r2SCAN predicts that InSbTe4(010) in C2/m, #12 (8.6 Å thick) has a work function of 5.0 eV.

AM05 predicts that Hf2NiAg3(110) in P4mm, #99 (7.2 Å thick) has a work function of 4.0 eV.

PBEsol predicts that the (100) surface of Ti2Ni2Al in P4/mbm (6.7 Å film) has a work function of 4.0 eV.

SG4 predicts that the (110) surface of Nb5Pt4Cu in P4/mmm (5.9 Å film) has a work function of 4.3 eV.

MS1 predicts that chromium diphosphide(100) in C2/m, #12 (17.6 Å thick) has a work function of 4.6 eV.

r2SCAN+rVV10 predicts that the (001) surface of Ca2Ir2Al3 in C2/m (12.8 Å film) has a work function of 3.8 eV.

PBEsol predicts that HfCo2Ga5(100) in I4/mmm, #139 (3.9 Å thick) has a work function of 4.4 eV.

HSE06 predicts that the (10-10) surface of Ag5Cu4 in P31m (8.3 Å film) has a work function of 4.1 eV.